Simulation summary

Crystal & Space group & System & Theory & Remark & Result \\
\hline
HfZr3O8 & P1 & - & r2SCAN+D3(BJ)-ATM & - & hole effective mass mh* harmonically averaged over directions 1.925 m₀; energy of mixing ΔE_mix (reference states: ZrO₂ and HfO₂, both in space group Pca21) 0.097 meV per atom \\
tetragonal Mg₂SnSiN₄ & I4̄, no. 82 & - & GGA-PBE & - & hole effective mass mh* harmonically averaged over directions 1.074 m₀ \\
monoclinic Al₂InGa₃P₆ & Cm, no. 8 & - & GGA-PBE & - & hole effective mass mh* harmonically averaged over directions 0.271 m₀ \\
BaCaZr2O6 & Fm-3m & - & GGA-PBE & doubtful & hole effective mass mh* harmonically averaged over directions 1.293 m₀ \\
alpha-germanium selenide & - & sheet, 1 monolayer & rVV10 & - & hole effective mass mh* harmonically averaged over directions 0.267 m₀ \\
HfZr2Si3O12 & P2 & - & GGA-PBEsol & - & hole effective mass mh* harmonically averaged over directions 2.415 m₀; energy of mixing ΔE_mix (reference states: HfSiO₄ and ZrSiO₄, both in space group P2) -0.865 meV per atom \\
rhombohedral Mg₂HgZnTe₄ & R3m, no. 160 & - & GGA-PBE & - & hole effective mass mh* harmonically averaged over directions 0.177 m₀; Hill shear modulus 14.07 GPa; Hill-averaged Young's modulus 37.32 GPa; elastic stiffness constant C11 57.39 GPa; elastic stiffness constant C12 25.54 GPa \\
2H-lead iodide & - & sheet, 1 monolayer & PBE+D3(BJ) & - & hole effective mass mh* harmonically averaged over directions 1.160 m₀ \\
rhombohedral YInAlGaO₆ & R3, no. 146 & - & GGA-PBE & - & hole effective mass mh* harmonically averaged over directions 1.876 m₀ \\
triclinic ordered Mg₀.₇₅Zn₀.₂₅Cl₂ & P1, no. 1 & - & GGA-PBEsol & doubtful & hole effective mass mh* harmonically averaged over directions 1.867 m₀ \\
K2O6BrCl & R3m & - & LDA & - & hole effective mass mh* harmonically averaged over directions 1.530 m₀; Hill shear modulus 17.44 GPa; Hill-averaged Young's modulus 43.47 GPa; elastic stiffness constant C11 61.92 GPa; elastic stiffness constant C12 19.67 GPa; elastic stiffness constant C13 20.24 GPa \\
CaMgTe4 & P21/c & - & GGA-PBEsol & - & hole effective mass mh* harmonically averaged over directions 0.513 m₀; energy of mixing ΔE_mix (reference states: MgTe₂ and CaTe₂, both in space group Pa3̄) 5.922 meV per atom \\